Computed values

Compound & Symmetry & Case & Method & Remark & Result & experiment \\
\hline
InS & P63/mmc & on the lattice of InSe & r²SCAN+rVV10+SOC & - & hole conductivity effective mass (directional harmonic mean) 0.432 m_e; G_VRH 10.20 GPa; Hill-averaged Young's modulus 23.30 GPa; c11 61.44 GPa; c12 14.71 GPa & - \\
Tl2Na2OBr2 & I4/mmm & - & LDA & doubtful: it includes the strain energy of another functional's geometry & heat of formation -1.07 eV atom⁻¹ & - \\
silver chromium oxide AgCr11O17 & R3m & - & PBE+U & - & heat of formation -2.05 eV atom⁻¹ & - \\
Al2O3 (aluminum(III) oxide) & R-3 & +1.6% biaxial strain in the (0001) plane & r²SCAN & - & computed direct gap E_g,dir 6.239 eV & unstrained Al2O3 (α (sapphire), R-3c): band gap 8.8 eV \\
InSb (indium monoantimonide) & - & - & GGA-PBEsol & - & empirically estimated Vickers hardness 3.122 GPa; longitudinal acoustic velocity (polycrystalline average) 3.518 km/s; transverse wave speed c_T in a polycrystalline solid 1.911 km/s; elastic Debye temperature θ_D 194.6 K & Knoop hardness 2.2 GPa (sphalerite, 25 g load), longitudinal speed of sound 3.4 km/s, transverse speed of sound 1.91 km/s (293 K), Debye temperature 200 K (calorimetric, limit at 0 K) \\
murdochite-type Ni6MnO8 & Fm-3m & - & PBE+U & - & a 8.403 Å & a = 8.312 Å \\
Mo2SSe3 & - & sheet, -1.6% biaxial strain in its plane & HSE06@PBE & doubtful & E_vac − E_VBM 5.66 eV & - \\
stannite Cu2HgSiTe4 & I-42m & -3.6% biaxial strain in the (001) plane, other dimensions held & GGA-PBEsol & - & strain energy 30.51 meV per atom; average in-plane stress (σ_xx + σ_yy)/2 (tensile > 0) -5.329 GPa & - \\
AlW3 intermetallic & Fm-3m & - & LAK & - & atomic volume 15.8 Å³/atom & - \\
Al3As2Sb & Cm & +1% biaxial strain in the (001) plane & HSE06@PBE & - & computed electronic band gap 1.73 eV & - \\
PtNiSi2 & Pm & - & GGA-PBEsol & - & a 5.740 Å; lattice parameter b 3.396 Å; c-axis lattice parameter 7.956 Å; ρ 9.992 g/cc; average nearest-neighbour interatomic distance 2.361 Å; β angle of the conventional unit cell 94.86 degrees & - \\
lithium lanthanum titanium oxide LiLaTi2O6 & I-42m & at 3 GPa & GGA-PBE & - & atomic volume 11.3 Å³/atom & - \\
Si6C5Ge & P31m & - & HSE06 & - & computed direct gap E_g,dir 2.312 eV & - \\
SnGe2Si2 & Cm & - & MACE-MPA-0 (machine-learned potential) & - & B_0 68 GPa & - \\
RbCdF3 (rubidium trifluorocadmate) & Pm-3m & on the lattice of CsCdF3 & GGA-PBE & - & static dielectric constant 19.9 & - \\
NbNiGe2Si2 & C2 & - & GGA-PBEsol & - & ρ 6.704 g/cc; average nearest-neighbour interatomic distance 2.578 Å; a 4.639 Å; lattice parameter b 8.400 Å; c-axis lattice parameter 4.944 Å; β angle of the conventional unit cell 114.8 degrees & - \\